First-principles data

Within r2SCAN+rVV10, the Ruddlesden–Popper (RP) compound Sr3Ti2O7 ((001) film at -3% biaxial strain, space group Ccce) (remark: not checked against measurements) is found to have a share of O in the valence band edge of 0.97 and a share of Ti in the conduction band edge of 0.95. Within PBEsol on r2SCAN geometries, Al diffusion via vacancies in molybdenum monophosphide (P-6m2) (substitutional on the P site, paired with V_P) (remark: the same calculation in r2SCAN missed its lab check) is found to have an activation energy of diffusion at a fixed vacancy concentration of 1.93 eV. Within CCSD(T)//ωB97X-D3(BJ), the gas-phase dissociative ionization e⁻ + α-terpinene → C7H9⁺ (SMILES CC1=CC=[C]CC1) + iPr + 2 e⁻ (parent molecule: 1-isopropyl-4-methyl-1,3-cyclohexadiene) (remark: a ground state's spin is unsure) is found to have a thermochemical threshold energy at 0 K of 11.77 eV. Within HSE06 on r2SCAN geometries, a Zn atom (bonded to 3 O at 1.84 to 2.00 Å) in low-density a-InGaZnO4 (ρ = 4.75 g/cm³) (defect-free, melt-quenched sample 7) (remark: such values missed their lab check; a learned potential made the glass) is found to have a quadrupole coupling C_Q of ⁶⁷Zn of 50.8 MHz. An In atom (bonded to 6 O; 3.43 Å from the defect) at interstitial H (charge -1; as H on metal; nearest metals Ga at 1.7 Å, In at 2.0 Å, Ga at 3.3 Å, In at 3.3 Å and In at 3.4 Å) in indium gallium oxide (amorphous, 1 In per 1 Ga) was studied in LAK on r2SCAN geometries (remark: such values missed their lab check, which had only other elements; a learned potential made the glass; usually not the lowest form at this charge), where its quadrupole coupling C_Q of ¹¹⁵In equals -310 MHz. Within scalar-relativistic r2SCAN, a pair of neutral Al and Sn atoms in vacuum (for the lowest state found, signed by the polarity of the tin end) is found to have a dipole moment (1.2 Å apart) of -0.39 D, a dipole moment (1.3 Å apart) of -0.44 D, a dipole moment (1.4 Å apart) of -0.50 D, a dipole moment (1.5 Å apart) of -0.58 D, a dipole moment (1.6 Å apart) of -0.67 D and a dipole moment (1.8 Å apart) of -0.86 D. Within CCSD(T)//ωB97X-D3(BJ), the gas-phase dissociative electron attachment e⁻ + SiMeCl3 → SiCl3⁻ + CH3 (remark: not checked against measurements) is found to have a thermochemical threshold energy at 0 K of 1.11 eV. Within r2SCAN, a free-standing wire, 1.26 nm across and running along [110], of tungsten silicide (I4/mmm) (W14Si28 per period, 42 atoms in total) (remark: not checked against measurements; magnetic here, unlike the bulk, perhaps spuriously) is found to have an excess energy over the bulk crystal (0 K) of 0.682 eV/atom and an excess energy per nominal surface area (0 K) of 2.56 J/m². one Na atom on a free-standing 1H-MoTe2 sheet with an O impurity on one Te site of the upper surface (landing site for approach from below) was studied in r2SCAN+rVV10, where its Bader charge of Na equals 0.88 e, its Hirshfeld moment of Na equals 0.00 μB, its net spin moment equals 1 μB and its shortest Na-Te distance equals 3.04 Å. the wet-etch step in which HF in water breaks the Si-Ge bond of the SiGe cluster model SiH(GeH3)2-GeH3 (3 additional explicit H₂O, etchant at 1 mol L⁻¹, associative reaction path) was studied in ωB97M-V/C-PCM//B3LYP-D4 (remark: this method missed its lab check), where its Gibbs energy of the reactant complex relative to the separated reactants (25 °C) equals 42.8 kJ/mol, its Gibbs energy of the first intermediate relative to the separated reactants (adduct, 25 °C) equals 101.4 kJ/mol, its Gibbs energy of the second transition state relative to the separated reactants (Si-Ge breaks and H transfer, 25 °C) equals 124.8 kJ/mol, its Gibbs energy of the second intermediate relative to the separated reactants (with the bond broken and a new group on the center, 25 °C) equals 111.6 kJ/mol and its Gibbs energy of the product complex relative to the separated reactants (25 °C) equals -22.5 kJ/mol. CH3CH* dissociation to CH3C* + H* on Si-terminated RhSi(011), a MnP-type structure indexed with b < a < c was studied in r2SCAN+rVV10//rev-vdW-DF2 (remark: the same calculation in rev-vdW-DF2 missed its lab check), where its activation barrier from the adsorbed reactant equals 1.29 eV. Within r2SCAN+rVV10, the reaction Ta-O-H* + Hf(NMe2)4 → Ta-O-Hf(NMe2)3* + HNMe2 (next cycle's ligand exchange; following O-H* + TaCl5 → O-TaCl4* + HCl and then O-TaCl4* + H2O → O-TaCl3(OH)* + HCl and then O-TaCl3(OH)* + H2O → O-TaCl2(OH)2* + HCl and then O-TaCl2(OH)2* + H2O → O-TaCl(OH)3* + HCl and then O-TaCl(OH)3* + H2O → O-Ta(OH)4* + HCl; the grafted Ta is bonded to one O and one OH of the surface) on α-cristobalite SiO2(101) with 4.9 single silanols per nm² (1.63 nm² cell) (remark: not checked against measurements) is found to have a reaction energy (from the separated reactants to the separated products) of -1.68 eV, a reaction energy (from the separated reactants to the adsorbed products, before desorption) of -2.50 eV and a desorption energy of the gaseous product of 0.82 eV. Within HSE06 on r2SCAN geometries, SiC (polytype 3C, space group F-43m, dopant Ge, C-site dopant occupancy 3.12%, concentration 1.5×10²¹ cm⁻³) (periodically doped with neutral impurities, r2SCAN cell parameters from before doping, excluding SOC) (remark: not checked against measurements) is found to have a band velocity relative to the undoped band's (corrected for the array's band folding, conduction band, at the level that one electron per dopant would reach) of 1, a spectral weight kept by the unfolded band (conduction band, at the level that one electron per dopant would reach) of 92 %, a share of the band on Ge (conduction band, at the level that one electron per dopant would reach) of 2.7 % and a share of the band on the replaced atom before doping (conduction band, at the level that one electron per dopant would reach) of 0.9 %. Within RPBE//rev-vdW-DF2, the reaction Ti(NH3)I4* → Ti(NH2)(HI)I3* on N/Ti-terminated TiN(100) (remark: this method puts whole depositions too far uphill; a pose with a barely broken bond is lower) is found to have a reaction energy (each species adsorbed separately) of 2.13 eV. the reaction NiCp2(g) + 3 SiH2Cl2(g) → NiSi(s) + 2 SiCl2(g) + 5 C2H2(g) + 2 H2(g) + 2 HCl(g) was studied in RPBE//rev-vdW-DF2 (remark: this method missed its lab check, putting depositions too far uphill), where its electronic reaction energy equals 11.90 eV, its reaction free energy with each gas at 1 bar (200 °C) equals 6.22 eV, its reaction free energy with each gas at 1 bar (300 °C) equals 5.16 eV and its reaction free energy with each gas at 1 bar (400 °C) equals 4.10 eV. A pair made of interstitial H and an O self-interstitial (H_i–O_i) in monoclinic zirconium oxide (charge -1, C1 symmetry, local vibrational mode: the highest of 3, mainly a stretch of O-H) was studied in HSE06 at r2SCAN's lattice, where its harmonic wavenumber equals 3736 cm-1. CuBi (Pmma) (at the r2SCAN equilibrium geometry, lattice constants ordered b < a < c) was studied in LAK + Boltzmann transport with a constant mean free path (remark: not checked against measurements; without dispersion, so weakly bound layers or chains may lie too far apart), where its transverse orbital magnetoresistance Δρ/ρ (averaged over three axes, with field times mean free path at 100 T nm) equals 3.8 %, its transverse orbital magnetoresistance Δρ/ρ (averaged over three axes, with field times mean free path at 1000 T nm) equals 71 %, its longitudinal orbital magnetoresistance Δρ/ρ (averaged over three axes, with field times mean free path at 100 T nm) equals 1.7 % and its longitudinal orbital magnetoresistance Δρ/ρ (averaged over three axes, with field times mean free path at 1000 T nm) equals 22 %. carborundum (P6_3mc) (polytype 4H, unconfined compression, loading axis [0001]) was studied in r2SCAN, where its strain energy (at 21.5% compressive strain) equals 888.7 meV/atom and its strain energy (at 22% compressive strain) equals 924.1 meV/atom. Within HSE06 on r2SCAN geometries, an O atom (bonded to 2 Ga and 1 Zn; 2.78 Å from the defect) at an O vacancy holding one H (charge +1; as H on metal; the missing O was bonded to 1 In and 2 Ga; nearest metals Ga at 1.8 Å, In at 2.1 Å, Ga at 2.8 Å, Ga at 3.2 Å and Ga at 3.2 Å) in a-In–Ga–Zn–O with cation ratio In:Ga:Zn = 1:3:2 (remark: such values missed their lab check; a learned potential made the glass) is found to have a quadrupole coupling C_Q of ¹⁷O of 5.46 MHz. An O atom (bonded to 2 In and 1 Zn; 3.21 Å from the defect) at an O vacancy (charge 0; the missing O was bonded to 1 In and 3 Zn; nearest metals Zn at 1.4 Å, Zn at 1.8 Å, Zn at 1.9 Å, In at 2.3 Å and Zn at 3.0 Å) in indium zinc oxide (amorphous, 1 In per 1 Zn) was studied in r2SCAN (remark: not checked against measurements; a learned potential made the glass; with the core hole its sign may differ), where its initial-state O 1s binding-energy shift (relative to its element's mean in the defect-free film) equals -0.75 eV and its initial-state O 1s binding-energy shift (relative to the same atom without the defect) equals 0.03 eV. Within r2SCAN, an In atom (bonded to 5 O at 2.05 to 2.40 Å) in amorphous In-Zn oxide (In:Zn = 1:3) (defect-free, quenched sample 2) (remark: such values missed their lab check, which had only other elements; a learned potential made the glass) is found to have a quadrupole coupling C_Q of ¹¹⁵In of -166 MHz and a field-gradient asymmetry η of 0.65. HfCl4 adsorbed on a full inhibitor layer of trimethoxy(propyl)silane (bound by Si(nPr)(OMe)3 → SiC5H13O2* + CH3O*; 1.3 per nm²), less one molecule per cell, on bare TiSi2 (C54) (001) (A = 1.57 nm² per cell) was studied in transition-state theory on r2SCAN+rVV10 (remark: not checked against measurements; the slab has a lower form; with estimated vibrations), where its Arrhenius activation energy of molecular desorption (250 °C) equals 3.79 eV, its log10 of the prefactor of molecular desorption in s⁻¹ (250 °C) equals 17.6, its log10 of the rate constant of molecular desorption in s⁻¹ (150 °C) equals -27.6, its log10 of the rate constant of molecular desorption in s⁻¹ (250 °C) equals -18.9 and its log10 of the rate constant of molecular desorption in s⁻¹ (350 °C) equals -13.1. the step in which adsorbed CH3C(O)CH2O and adsorbed O react to give adsorbed CH2C(O)CH2O and adsorbed OH on Cu(111) was studied in r2SCAN+rVV10//rev-vdW-DF2 (remark: the same calculation in rev-vdW-DF2 missed its lab check), where its activation barrier from the separately adsorbed reactants equals 0.36 eV. the gas-phase dissociation InMe(OiPr) → InMe + OiPr was studied in PBE0-D3(BJ)//ωB97X-D3(BJ) (remark: not checked against measurements), where its bond dissociation energy at 0 K equals 1.87 eV. A pair made of a substitutional B atom and a lattice vacancy (BSi–VSi) in elemental silicon (net magnetization 1 μB (q = 0), 2 μB (q = -1)) was studied in r2SCAN (remark: the spin is unsure; such energies were too low in their lab check), where its vertical emission energy if radiative (electron capture at charge 0) equals 0.08 eV, its vertical photoionization energy (electron release from charge -1) equals 0.39 eV, its vertical emission energy if radiative (hole capture at charge -1) equals 0.38 eV and its vertical photoionization energy (hole release from charge 0) equals 0.70 eV. Within PBEsol, full-Heusler Ni2ZrGa (r²SCAN geometry) (remark: the lattice has imaginary phonons at 295 K in one or more functionals) is found to have a product ρλ of resistivity and mean free path (constant mean free path) of 9.87 ×10⁻¹⁶ Ω m². anatase-phase TiO2 with 1 Ca substituted for Ti and 1 O atom removed in a cell of 8 formula units (lowest-energy configuration found, zero stress, space group Cm, ideal anatase axes with a ≤ b) was studied in LDA (remark: not checked against measurements; the anatase cell is probably only metastable), where its lattice constant a equals 3.718 Å, its lattice constant b equals 3.774 Å, its lattice constant c equals 10.008 Å, its volume per formula unit equals 35.11 Å³ and its largest deviation of a cell angle from 90° equals 0.2 degrees. AlCl3/a-Al2O3 with 7.2 surface OH groups per nm² (undissociated, 0.90 molecules/nm²) was studied in r2SCAN+rVV10 (remark: not checked against measurements; one small patch, and a learned potential made the glass; counts from the monomer, though the vapour can be largely dimers; the surface is metastable, as it has a lower form; a bond of the surface opens), where its adsorption energy (negative if bound) equals -2.77 eV. A pair made of Sn at the Hf position and interstitial H (Sn_Hf–H_i) in m-hafnium dioxide (charge -1, atom: Sn with 7 O at 2.01 to 2.40 Å, part of the defect) was studied in r2SCAN, where its Bader charge of Sn (ground state) equals 2.55 e. the reaction CH2NCH2* → CH2NCH* + H* on Mo/Si-terminated tetragonal MoSi2(110) was studied in r2SCAN+rVV10//rev-vdW-DF2 (remark: not checked against measurements), where its reaction energy (each species adsorbed separately) equals 0.22 eV. a pair of neutral Zr and Rh atoms in vacuum (lowest-lying state found, central collision (b = 0), energy in the centre-of-mass frame) was studied in scalar-relativistic MP2 (remark: not checked against measurements), where its distance of closest approach (at 100 eV) equals 1.111 Å, its distance of closest approach (at 300 eV) equals 0.904 Å, its distance of closest approach (at 1000 eV) equals 0.675 Å and its distance of closest approach (at 3000 eV) equals 0.478 Å. the Sc(acac)3/purge/Al(CH3)2Cl/purge/H2/purge sequence for thermal ALD of Al3Sc on Al/Sc-terminated Al3Sc(111) (doses: 10 Pa for 2 s then 100 Pa for 10 s then 100 Pa for 10 s, with 5 s purges, acac: acetylacetonate) was studied in a mean-field microkinetic model on rev-vdW-DF2 (worse than guessing on published processes) (remark: this model missed its lab check; the model has no sink for the precursor's carbon, so any that stays limits growth; saturation is unsure, as dense layers rebuild the surface; no growth of Al3Sc, with solid Sc2O3 favoured; that may be false, as this functional puts deposition too far uphill), where its net Al growth per cycle (100 °C) equals 0.00 atoms/nm² and its net Sc growth per cycle (100 °C) equals 0.00 atoms/nm².